crystal; system; functional; remark; result
(101) surface of α-cristobalite SiO₂ with a single-silanol density of 4.9 nm⁻²; "C atom (in C8H8O2Ru; bonded to 2 H and 2 C; one of 2 alike) of the adsorbed product of the step Ru(chd)(CO)3 → Ru(chd)(CO)2* + CO (chd = 1,3-cyclohexadiene), coverage 0.61 per nm²"; HSE06 ΔSCF on r²SCAN+rVV10 geometries; "its lab check passed, but had no case like this; the product may have lower forms"; C 1s core-level binding energy (CLBE, from the surface's pre-adsorption vacuum level, aligned to one measured peak) 290.03 eV
gaseous isopropanol (iPrOH); "C atom (bonded to 3 H and C; one of 2 alike), isolated molecule"; PBEsol ΔSCF on r²SCAN+rVV10 geometries; -; "C 1s core-electron binding energy (CEBE) relative to vacuum after calibration to a single measured line 290.59 eV; XPS chemical shift of C 1s vs. C bonded to 4 H in CH₄(g) -0.25 eV"
adsorbate-free Ru(0001); "C atom (bonded to 2 H and 2 C; one of 2 alike) of intact adsorbed butanal, coverage 0.99 per nm²"; PBEsol ΔSCF on r²SCAN+rVV10 geometries; its lab check passed, but had no case like this; C 1s core-level binding energy relative to EF (calibrated against one experimental peak) 284.68 eV
clean Si(100)-p(2×2) surface with asymmetric dimers; "C atom (bonded to O and Mo; C-O 1.14 Å, C-Mo 2.11 Å; one of 2 alike) of intact adsorbed Mo(CO)6, coverage 0.85 per nm²"; PBEsol ΔSCF on r²SCAN+rVV10 geometries; "its lab check passed, but had no case like this; at best metastable, as a reacted form is lower; less sure, as electrons probably drifted into a level that the hole pulls down"; C 1s core-level binding energy (CLBE, from the surface's pre-adsorption vacuum level, aligned to one measured peak) 292.31 eV
amorphous HfO2 with 6.7 OH per nm²; C atom (bonded to 3 H and C) of intact adsorbed butanal, coverage 0.84 per nm²; HSE06 ΔSCF on r²SCAN+rVV10 geometries; "its lab check passed, but had no case like this; one small patch, and a learned potential made the glass; a bond of the surface opens"; C 1s core-level binding energy (CLBE, from the surface's pre-adsorption vacuum level, aligned to one measured peak) 289.68 eV
bare Si0.5Ge0.5(100), with buckled dimers (p(2×2)); "C atom (in C4H10Al; bonded to 2 H, C and Al; one of 2 alike) of reacted AlEt3 (split into C4H10Al (on Ge) and C2H5 (on Si)), coverage 0.82 per nm²"; PBEsol ΔSCF on r²SCAN+rVV10 geometries; "its lab check passed, but had no case like this; one random arrangement of the alloy; other products may be lower"; C 1s core-level binding energy (CLBE, from the surface's pre-adsorption vacuum level, aligned to one measured peak) 288.56 eV
bare (0001) surface of α-Al₂O₃; C atom (bonded to 2 H and 2 C) of intact adsorbed EtCOOH, coverage 0.73 per nm²; r²SCAN ΔSCF on r²SCAN+rVV10 geometries; at best metastable, as a reacted form is lower; C 1s core-level binding energy (CLBE, from the surface's pre-adsorption vacuum level, aligned to one measured peak) 291.27 eV
gaseous (diethylamino)trimethylsilane (SiMe3(NEt2)); "C atom (bonded to 2 H, N and C; one of 2 alike), isolated molecule"; r²SCAN ΔSCF on r²SCAN+rVV10 geometries; -; "C 1s core-electron binding energy (CEBE) relative to vacuum after calibration to a single measured line 291.10 eV; XPS chemical shift of C 1s vs. C bonded to 4 H in CH₄(g) 0.26 eV; C 1s XPS shift due to initial-state effects, relative to C with 4 bonded H neighbors in CH₄ vapor 1.18 eV; final-state contribution to the C 1s core-level shift relative to C bonded to 4 H in gas-phase CH₄ -0.92 eV"
adsorbate-free Ir(111); "C atom (bonded to H and 2 C, and to 2 Ir of the surface; C-C 1.45 to 1.48 Å, C-surface Ir 2.14 to 2.34 Å) of intact adsorbed CoCp2, coverage 0.98 per nm²"; r²SCAN ΔSCF on r²SCAN+rVV10 geometries; "its lab check passed, but had no case like this; partly dissociated, with a bond stretched by over 18%"; C 1s core-level binding energy relative to EF (calibrated against one experimental peak) 284.75 eV
(0001) surface of β-Si₃N₄ with NH₂ and NH coverages of 6.0 and 6.0 nm⁻²; "C atom (in C4H12NSi; bonded to 3 H and C; one of 3 alike) of the adsorbed product of the step N-H* + SiH2(NHtBu)2 → N-SiH2(NHtBu)* + tBuNH2, coverage 0.67 per nm²"; PBEsol ΔSCF on r²SCAN+rVV10 geometries; "its lab check passed, but had no case like this; the product may have lower forms"; C 1s core-level binding energy (CLBE, from the surface's pre-adsorption vacuum level, aligned to one measured peak) 289.31 eV
gaseous pentamethylcyclopentadiene (C5Me5H); "C atom (bonded to 3 C; C-C 1.35 to 1.49 Å; one of 2 alike), isolated molecule"; r²SCAN ΔSCF on r²SCAN+rVV10 geometries; -; "C 1s core-electron binding energy (CEBE) relative to vacuum after calibration to a single measured line 289.59 eV; XPS chemical shift of C 1s vs. C bonded to 4 H in CH₄(g) -1.26 eV; C 1s XPS shift due to initial-state effects, relative to C with 4 bonded H neighbors in CH₄ vapor 0.30 eV; final-state contribution to the C 1s core-level shift relative to C bonded to 4 H in gas-phase CH₄ -1.56 eV"
bare Mo(110); "C atom (in C2H5Zn; bonded to 2 H, C and Zn) of the adsorbed product of the step ZnEt2 → ZnEt* + Et*, coverage 0.89 per nm²"; RPBE ΔSCF on r²SCAN+rVV10 geometries; "its lab check passed, but had no case like this; the product may have lower forms; a charge-transfer final state, so the main line may lie higher"; C 1s core-level binding energy relative to EF (calibrated against one experimental peak) 283.26 eV
bare Pnma-NiSi(010) (shortest cell edge along b); C atom (bonded to 2 O, and to Si of the surface) of intact adsorbed CO2, coverage 0.89 per nm²; RPBE ΔSCF on r²SCAN+rVV10 geometries; "its lab check passed, but had no case like this; the thin slab distorts; the surface is metastable, as it has a lower form"; C 1s core-level binding energy relative to EF (calibrated against one experimental peak) 286.41 eV
adsorbate-free Al(111); "C atom (in C2H6Ga; bonded to 3 H and Ga; one of 2 alike) of reacted GaMe3 (split into C2H6Ga (on Al) and CH3 (on Al)), coverage 0.91 per nm²"; r²SCAN ΔSCF on r²SCAN+rVV10 geometries; "its lab check passed, but had no case like this; other products may be lower"; C 1s core-level binding energy relative to EF (calibrated against one experimental peak) 283.40 eV
gaseous chlorodimethylaluminium (AlMe2Cl); "C atom (bonded to 3 H and Al; one of 2 alike), isolated molecule"; PBEsol ΔSCF on r²SCAN+rVV10 geometries; its lab check passed, but lacked some of these elements; "C 1s core-electron binding energy (CEBE) relative to vacuum after calibration to a single measured line 290.00 eV; XPS chemical shift of C 1s vs. C bonded to 4 H in CH₄(g) -0.84 eV"
adsorbate-free Rh(111); "C atom (in C6H18N3Sn; bonded to 3 H and N; one of 6 alike) of reacted Sn(NMe2)4 (split into C6H18N3Sn (on Rh) and C2H6N (on Rh)), coverage 1.01 per nm²"; PBEsol ΔSCF on r²SCAN+rVV10 geometries; "its lab check passed, but had no case like this; other products may be lower"; C 1s core-level binding energy relative to EF (calibrated against one experimental peak) 285.07 eV